Calculated properties

formula	method	remark	result
cubic ZnS (111)A/rhombohedral Sr$_2$NBr (0001) heterojunction	r²SCAN+rVV10 with HSE06 band edges	-	hole barrier from ZnS into Sr$_2$NBr -2.29 eV; electron barrier from Sr$_2$NBr into ZnS -1.76 eV
orthorhombic SrV$_2$O$_6$ (100)/hexagonal MoTe$_2$ (0001) heterojunction	r²SCAN+rVV10 with HSE06 band edges	-	hole barrier from SrV$_2$O$_6$ into MoTe$_2$ -3.45 eV; electron barrier from MoTe$_2$ into SrV$_2$O$_6$ -0.454 eV
cubic RbBr (110)/trigonal SiO$_2$ (01-11) heterojunction	r²SCAN+rVV10 with HSE06 band edges	-	hole barrier from RbBr into SiO$_2$ 0.910 eV; electron barrier from SiO$_2$ into RbBr -1.59 eV
cubic BaO (100)/tetragonal Cu$_2$ZnGeSe$_4$ (001) heterojunction	r²SCAN+rVV10 with HSE06 band edges	-	hole barrier from BaO into Cu$_2$ZnGeSe$_4$ -1.09 eV; electron barrier from Cu$_2$ZnGeSe$_4$ into BaO 1.34 eV
tetragonal AgInS$_2$ (110)/cubic InSb (110) heterojunction	r²SCAN+rVV10 with HSE06 band edges	-	hole barrier from AgInS$_2$ into InSb -1.23 eV; electron barrier from InSb into AgInS$_2$ 0.00208 eV
cubic SrF$_2$ (110)/triclinic HfZrO$_4$ (101) [baddeleyite (-101)] heterojunction	r²SCAN+rVV10 with HSE06 band edges	-	hole barrier from SrF$_2$ into HfZrO$_4$ -3.12 eV; electron barrier from HfZrO$_4$ into SrF$_2$ 0.585 eV
Fm-3m PbS(110) on F-43m InAs(110), fit 3	r²SCAN+rVV10 with HSE06 band edges	-	hole barrier from PbS into InAs -0.0542 eV; electron barrier from InAs into PbS 0.0984 eV
marcasite-type OsSb$_2$ (110)/hexagonal GaS (0001) heterojunction	r²SCAN+rVV10 with HSE06 band edges	-	hole barrier from OsSb$_2$ into GaS 0.773 eV; electron barrier from GaS into OsSb$_2$ -0.620 eV
F-43m AlAs(110) on I-42d CuInS2(110), fit 3	r²SCAN+rVV10 with HSE06 band edges	-	hole barrier from AlAs into CuInS$_2$ 0.0914 eV; electron barrier from CuInS$_2$ into AlAs 0.883 eV
cubic YN (100)/rock-salt CdO (100) heterojunction	r²SCAN+rVV10 with HSE06 band edges	-	hole barrier from YN into CdO 1.64 eV; electron barrier from CdO into YN 1.82 eV
cubic AlP (110)/orthorhombic RuAs$_2$ (001) heterojunction, coincidence cell 3	r²SCAN+rVV10 with HSE06 band edges	-	hole barrier from AlP into RuAs$_2$ -0.547 eV; electron barrier from RuAs$_2$ into AlP 0.720 eV
NaCl-type NaH (100)/tetragonal CuInS$_2$ (101) heterojunction	r²SCAN+rVV10 with HSE06 band edges	-	hole barrier from NaH into CuInS$_2$ -0.651 eV; electron barrier from CuInS$_2$ into NaH 3.06 eV
hexagonal LaSeF (0001)/monoclinic V$_2$O$_5$ (001) heterojunction	r²SCAN+rVV10 with HSE06 band edges	-	hole barrier from LaSeF into V$_2$O$_5$ 2.18 eV; electron barrier from V$_2$O$_5$ into LaSeF 1.79 eV
tetragonal SrO$_2$ (001)/SiO$_2$ (001) [P4$_1$2$_1$2] heterojunction	r²SCAN+rVV10 with HSE06 band edges	-	hole barrier from SrO$_2$ into SiO$_2$ 1.13 eV; electron barrier from SiO$_2$ into SrO$_2$ -1.72 eV
orthorhombic CuSbS$_2$ (001)/cubic RbI (100) heterojunction	r²SCAN+rVV10 with HSE06 band edges	-	hole barrier from CuSbS$_2$ into RbI 1.05 eV; electron barrier from RbI into CuSbS$_2$ -1.92 eV
ferroelectric orthorhombic HfO$_2$ (110)/cubic ZrO$_2$ (110) heterojunction	r²SCAN+rVV10 with HSE06 band edges	-	hole barrier from HfO$_2$ into ZrO$_2$ -0.261 eV; electron barrier from ZrO$_2$ into HfO$_2$ 0.784 eV
pyrite-type RuTe$_2$ (100)/cubic Si (110) heterojunction, coincidence cell 2	r²SCAN+rVV10 with HSE06 band edges	-	hole barrier from RuTe$_2$ into Si -0.752 eV; electron barrier from Si into RuTe$_2$ -1.17 eV
orthorhombic SrZnO$_2$ (001)/rhombohedral KTbS$_2$ (0001) heterojunction, coincidence cell 2	r²SCAN+rVV10 with HSE06 band edges	4f levels left out	hole barrier from SrZnO$_2$ into KTbS$_2$ -3.06 eV; electron barrier from KTbS$_2$ into SrZnO$_2$ -2.35 eV
cubic Li$_3$Sb (110)/tetragonal CuGaS$_2$ (101) heterojunction	r²SCAN+rVV10 with HSE06 band edges	-	hole barrier from Li$_3$Sb into CuGaS$_2$ 0.918 eV; electron barrier from CuGaS$_2$ into Li$_3$Sb -0.237 eV
cubic GeTe (111)/rhombohedral Bi$_2$Te$_2$S (0001) heterojunction	r²SCAN+rVV10 with HSE06 band edges	-	hole barrier from GeTe into Bi$_2$Te$_2$S 1.07 eV; electron barrier from Bi$_2$Te$_2$S into GeTe 1.12 eV
P63mc InN(10-10) on Fm-3m AgCl(100)	r²SCAN+rVV10 with HSE06 band edges	-	hole barrier from InN into AgCl 0.518 eV; electron barrier from AgCl into InN -1.16 eV
Cmc21 Si2N2O(110) on Cmcm Ta3N5(001)	r²SCAN+rVV10 with HSE06 band edges	-	hole barrier from Si$_2$N$_2$O into Ta$_3$N$_5$ -0.927 eV; electron barrier from Ta$_3$N$_5$ into Si$_2$N$_2$O 3.49 eV
rhombohedral NiTiO$_3$ (0001)/trigonal SrMg$_2$As$_2$ (0001) heterojunction	r²SCAN+rVV10 with HSE06 band edges	-	hole barrier from NiTiO$_3$ into SrMg$_2$As$_2$ -2.71 eV; electron barrier from SrMg$_2$As$_2$ into NiTiO$_3$ -0.407 eV
orthorhombic RuP$_2$ (010)/TiO$_2$ (110) [P4$_2$/mnm] heterojunction	r²SCAN+rVV10 with HSE06 band edges	-	hole barrier from RuP$_2$ into TiO$_2$ 2.06 eV; electron barrier from TiO$_2$ into RuP$_2$ -0.265 eV
hexagonal MoSe$_2$ (0001)/TiO$_2$ (110) [P4$_2$/mnm] heterojunction	r²SCAN+rVV10 with HSE06 band edges	-	hole barrier from MoSe$_2$ into TiO$_2$ 2.51 eV; electron barrier from TiO$_2$ into MoSe$_2$ 0.538 eV
cubic BN (110)/tetragonal HfO$_2$ (100) heterojunction	r²SCAN+rVV10 with HSE06 band edges	-	hole barrier from BN into HfO$_2$ 1.76 eV; electron barrier from HfO$_2$ into BN 1.25 eV
cubic NaBr (100)/β-BaB$_2$O$_4$ (11-20) heterojunction	r²SCAN+rVV10 with HSE06 band edges	-	hole barrier from NaBr into BaB$_2$O$_4$ 0.831 eV; electron barrier from BaB$_2$O$_4$ into NaBr -0.556 eV
P212121 KAs(010) on P63/mmc WSe2(0001)	r²SCAN+rVV10 with HSE06 band edges	-	hole barrier from KAs into WSe$_2$ 1.07 eV; electron barrier from WSe$_2$ into KAs 1.00 eV
hexagonal Na$_3$As (0001)/hexagonal BN (0001) heterojunction	r²SCAN+rVV10 with HSE06 band edges	-	hole barrier from Na$_3$As into BN 4.05 eV; electron barrier from BN into Na$_3$As -0.747 eV
cubic C (111)/hexagonal BN (0001) heterojunction, coincidence cell 2	r²SCAN+rVV10 with HSE06 band edges	-	hole barrier from C into BN -0.429 eV; electron barrier from BN into C -0.641 eV
cubic Ar (111)/rhombohedral AgInO$_2$ (01-12) heterojunction, coincidence cell 3	r²SCAN+rVV10 with HSE06 band edges	-	hole barrier from Ar into AgInO$_2$ -5.00 eV; electron barrier from AgInO$_2$ into Ar 3.79 eV
R-3m RbErO2(0001) on P63/mmc InSe(0001)	r²SCAN+rVV10 with HSE06 band edges	4f levels left out	hole barrier from RbErO$_2$ into InSe 0.730 eV; electron barrier from InSe into RbErO$_2$ 4.70 eV